| formula | case | functional | remark | Bader charge of the reacting Si atom at the transition state [e] |
|---|---|---|---|---|
| α-quartz SiO2(0001) with 9.7 geminal silanols per nm² | etch step (*O)Si(OH)3 + H2O(g) + H2O(g) → *OH + H2O(g) + Si(OH)4(g) (H2O breaking the last Si-O back bond, with a second H2O as the proton's relay; once the site has reacted with 1 H2O), 1.44 nm² cell | r²SCAN+rVV10 | charges from the smooth valence density | 3.22 |